sodium platinum fluoride Na$_{2}$PtF$_{6}$ (space group Fm$\bar{3}$m) by DFT (PBEsol) => volume 13.6 Å³/atom
AgBTe$_{2}$ (space group C2/m) by DFT (PBEsol) => lowest optical phonon at the zone centre (negative if imaginary) 55.98 cm⁻¹